DFT results

bare GaN(10-10), B atom (in B2H6; bonded to 3 H, and to N of the surface) of reacted B2H6 (rearranged), coverage 1.01 per nm² / PBEsol ΔSCF on r2SCAN+rVV10 geometries (remark: not checked against measurements; other products may be lower) / chemical shift ΔE_b of the boron 1s binding energy relative to boron bonded to 4 hydrogen atoms and to boron in B₂H₆ vapour: -2.27 eV